First-principles data

At the PET-OMat, harmonic, on a structure that the potential relaxed and DFT didn't level, YCo₃Zn₂ [P6/mmm, No. 191] shows a lowest zone-center optical phonon frequency (MLIP, imaginary shown as negative) of 29 1/cm, a highest zone-centre mode wavenumber from an ML force field neglecting LO/TO splitting of 295 1/cm, a lowest cell-doubling zone-boundary phonon frequency (MLIP, imaginary modes shown as negative) of 31 1/cm, a largest imaginary phonon frequency from a machine-learning potential (given as negative, 0 if none) of 0 1/cm, an upper limit of the phonon spectrum predicted by an ML potential of 301 1/cm and an average phonon frequency from a machine-learning interatomic potential of 163 1/cm.